Computed values

Within r2SCAN+rVV10, I4/mcm Mo5Si3(110) on P-3m1 SrMg2Bi2(0001) is found to have a shortest distance across of 2.62 Å and an interface dipole of 1.12 eV.
cubic carbon(111) covered by orthorhombic AuSn4(001) was studied in r2SCAN+rVV10, where its shortest distance across equals 2.26 Å.
Im-3m Ta(110) on Pm-3m CsBr(110) was studied in r2SCAN+rVV10, where its shortest distance across equals 2.76 Å and its interface dipole equals 2.63 eV.
Within r2SCAN+rVV10, hexagonal gallium nitride (0001)A covered by cubic cobalt disilicide (111) is found to have a shortest distance across of 1.83 Å and an interface dipole of 1.85 eV.
orthorhombic BaAu2P4(001) covered by hexagonal magnesium(0001), lattice match 3 was studied in r2SCAN+rVV10, where its shortest distance across equals 2.58 Å.
Within r2SCAN+rVV10, monoclinic arsenic telluride (100) covered by tantalum nitride (10-11) (P-6m2), lattice match 2 is found to have a shortest distance across of 2.66 Å and an interface dipole of -0.302 eV.
rhombohedral Ca2PI(10-14) covered by rhombohedral nickel subsulfide (10-11) was studied in r2SCAN+rVV10, where its shortest distance across equals 2.23 Å and its interface dipole equals 1.09 eV.
cubic silver chloride (110) covered by trigonal titanium diselenide (0001), lattice match 2 was studied in r2SCAN+rVV10, where its shortest distance across equals 2.62 Å and its interface dipole equals -0.693 eV.
rhombohedral indium monoselenide (0001) covered by cubic YZn(110) was studied in r2SCAN+rVV10, where its shortest distance across equals 2.47 Å and its interface dipole equals -1.65 eV.
Within r2SCAN+rVV10, orthorhombic silver(III) oxide (010) covered by tetragonal hafnium dihydride (101) is found to have a shortest distance across of 1.87 Å and an interface dipole of -2.53 eV.
P63/mmc MnBi(10-10) on Fm-3m Cs2GeF6(110) was studied in r2SCAN+rVV10, where its shortest distance across equals 3.26 Å and its interface dipole equals 0.444 eV.
Within r2SCAN+rVV10, cubic zinc sulfide (110) covered by hexagonal Ta4AlC3(0001) is found to have a shortest distance across of 2.51 Å and an interface dipole of 1.03 eV.
cubic gallium arsenide (110) covered by hexagonal nickel antimonide (0001), lattice match 4 was studied in r2SCAN+rVV10, where its shortest distance across equals 2.23 Å and its interface dipole equals -0.143 eV.
Within r2SCAN+rVV10, Im-3m W(100) on I-42d SiO2(001) is found to have a shortest distance across of 2.06 Å and an interface dipole of -2.14 eV.
rhombohedral zinc hexafluorostannate (01-12) covered by α-Ta(110) was studied in r2SCAN+rVV10, where its shortest distance across equals 2.05 Å and its interface dipole equals -0.806 eV.
Within r2SCAN+rVV10, Pnma Cr3C(010) on Cmcm SnSe(010) is found to have a shortest distance across of 2.41 Å and an interface dipole of 1.07 eV.
Within r2SCAN+rVV10, orthorhombic Ge2ON2(110) covered by fcc platinum(110) is found to have a shortest distance across of 1.99 Å and an interface dipole of -0.180 eV.
P213 RhSi(110) on Fddd Sc2Te3(001) was studied in r2SCAN+rVV10, where its shortest distance across equals 2.52 Å and its interface dipole equals 0.537 eV.
Within r2SCAN+rVV10, Fm-3m Al(100) on Cmce KO(110), fit 4 is found to have a shortest distance across of 1.71 Å and an interface dipole of 3.30 eV.
Within r2SCAN+rVV10, P63/mmc Cd(10-10) on P6322 CaTa4O11(10-12) is found to have a shortest distance across of 2.23 Å.
Within r2SCAN+rVV10, rhombohedral RbSmS2(0001) covered by face-centered cubic silver(110), lattice match 2 is found to have a shortest distance across of 3.42 Å and an interface dipole of 2.20 eV.
Within r2SCAN+rVV10, rhombohedral lanthanum aluminate (10-14) covered by tetragonal titanium aluminide (101) is found to have a shortest distance across of 1.83 Å and an interface dipole of 1.14 eV.
Within r2SCAN+rVV10, Fm-3m Cu(111) on Fm-3m ThO2(111) is found to have a shortest distance across of 2.14 Å and an interface dipole of 1.53 eV.
tetragonal lead titanate (100) covered by L21 Co2FeAl(100) was studied in r2SCAN+rVV10, where its shortest distance across equals 1.86 Å and its interface dipole equals -0.117 eV.